{"formula": "monoclinic LaCBr", "sg": "C2/m", "xc": "r2SCAN+rVV10", "density [g/cm^3]": 5.07, "formation energy ΔEcp relative to the most competing phases [meV atom⁻¹]": 24, "E_coh per atom [eV per atom]": 5.79, "DOS(EF) [per eV per atom]": 0.37}